crystal; space group; system; functional; remark; result
α-Al₂O₃; -; Mg_{Al}–Mg_{Al}, lowest-energy configuration for each charge state; HSEsol; "the spin is unsure; not checked against measurements"; "defect relaxation volume in charge state +1 at E_F = E_VBM 11.1 Å3; Ω_rel for q = +1 with E_F at the conduction-band minimum 19.1 Å3"
monoclinic HfO2; P21/c; N on O's site next to Sn on Hf's site, in its lowest form at each charge; DD-r2SCAN; not checked against measurements; "defect relaxation volume in charge state +2 at E_F = E_VBM 1.7 Å3; Ω_rel for q = +2 with E_F at the conduction-band minimum 4.2 Å3"
GaN; -; Sc_{Ga}–Beᵢ, lowest-energy configuration for each charge state; DD-r2SCAN; not checked against measurements; "defect relaxation volume in charge state +2 at E_F = E_VBM 12.3 Å3; Ω_rel for q = +2 with E_F at the conduction-band minimum 24.4 Å3; formation energy shift per percent of tensile biaxial (001) strain, q = +2, at E_F = E_V -288 meV/%; dE_f/dε for uniaxial stress ∥ [100] (ε > 0 in tension, q = +2, E_F = E_VBM, min. over orientations) -108 meV/%; formation energy change per unit tensile strain under [100] uniaxial stress, highest value over orientations, q = +2, E_F at the valence band maximum -75 meV/%"
monoclinic ZrO2; P21/c; Nb on Zr's site next to Y on Zr's site, in its lowest form at each charge; DFT-r2SCAN; not checked against measurements; "defect relaxation volume for q = 0 2.3 Å3; dE_f/dε for biaxial strain in the (001) plane, tension positive, q = 0 -28 meV/%; ∂E_form/∂ε for [100] uniaxial loading with free lateral relaxation, tensile strain positive, charge 0 -10 meV/%"